Calculations on La15Cu16InO48 (space group R3) with r2SCAN+U yield a ΔH_f of -2.19 eV atom⁻¹.
With HSE, we obtain for Ti2Si2O7 (space group C2/m) a ΔH_f of -3.00 eV atom⁻¹.
Calculations on Sc₃LaTe₆ (space group P2₁/m) with r²SCAN yield a ΔH_f of -1.52 eV atom⁻¹.
Calculations on UCoAl (space group P-62m) with r²SCAN yield a ΔH_f of -0.29 eV atom⁻¹.
With HSEsol, we obtain for NiBi₂O₆ (space group P4₂/mnm) a ΔH_f of -0.94 eV atom⁻¹.
With HSE, we obtain for inverse trirutile Cr₂TeO₆ a ΔH_f of -1.78 eV atom⁻¹.
Calculations on Y2PSe (space group I41/amd) with r²SCAN yield a ΔH_f of -2.03 eV atom⁻¹.
Calculations on Ti₈RhAl₁₅O₄₀ (space group Cm) with r²SCAN yield a ΔH_f of -3.19 eV atom⁻¹.
With r²SCAN, we obtain for Ga₂TeS₂ (space group I4₁md) a ΔH_f of -0.70 eV atom⁻¹.
Calculations on sodium metazirconate (space group C2/c) with HSE yield a ΔH_f of -2.66 eV atom⁻¹.
Calculations on BeCd₃Te₄ (space group P-43m) with r2SCAN+rVV10 yield a ΔH_f of -0.48 eV atom⁻¹.
With r2SCAN+rVV10, we obtain for Sb₂TeS₂ (space group R3m) a ΔH_f of -0.21 eV atom⁻¹.
With r²SCAN, we obtain for ordered Mg₀.₂₅Cd₀.₇₅O (space group P-43m) a ΔH_f of -1.57 eV atom⁻¹.
Calculations on Li2Mn2Si4O11 (space group P-1) with r2SCAN+U yield a ΔH_f of -2.80 eV atom⁻¹.
With r2SCAN0, we obtain for Ba24Sr11CaO36 (space group Pmm2) a ΔH_f of -2.80 eV atom⁻¹.
Calculations on orthorhombic CsCaI3 (space group Pnma) with r2SCAN+rVV10 yield a ΔH_f of -1.86 eV atom⁻¹.
Calculations on Mo₂CuO₇ (space group P2/c) with r²SCAN yield a ΔH_f of -1.76 eV atom⁻¹.
With r²SCAN, we obtain for Pd3InC (space group Pm-3m) a ΔH_f of 0.00 eV atom⁻¹.
With HSE, we obtain for cubic double perovskite lead scandium tantalate a ΔH_f of -2.39 eV atom⁻¹.
With r²SCAN, we obtain for Zr3Cu4Ge2 (space group P-62m) a ΔH_f of -0.53 eV atom⁻¹.
With r2SCAN+rVV10, we obtain for Ag₂GeSeS₂ (space group Cmc2₁) a ΔH_f of -0.26 eV atom⁻¹.
With GGA-PBEsol, we obtain for Nb₄As₃ (space group Cmcm) a ΔH_f of -0.67 eV atom⁻¹.
With r²SCAN, we obtain for IrNbGe (space group Pnma) a ΔH_f of -0.59 eV atom⁻¹.
With r2SCAN+U, we obtain for Ba7CrTi20O36 (space group P1) a ΔH_f of -3.01 eV atom⁻¹.